C on the O site neighboring Ge on the Zr site in monoclinic zirconia in P21/c, #14 (charge -1, spin 1/2, on the O site with 4 Zr at a mean 2.21 Å, about C1 symmetry, nucleus: Zr with 6 O at 2.07 to 2.29 Å and 1 C at 2.50 Å, 2.5 Å from the atom with the most spin) was studied in HSE06 (remark: this charge is never the stable one; the isotropic part lacks core polarization), where its b(⁹¹Zr) (axial hf coupling, A∥ = a + 2b) equals -2.17 MHz.